With r2SCAN+rVV10, we obtain for polar Pca2₁ ZrO<sub>2</sub> with cation-site fractions of 3.12% Ge and 3.12% Ce (stress-free, one quasi-random Zr30GeCeO64 cell) a mean Bader charge of Ge of 2.50 e, a mean Bader charge of Zr of 2.69 e, a mean Bader charge of Ce of 2.41 e and a mean Bader charge of O of -1.34 e.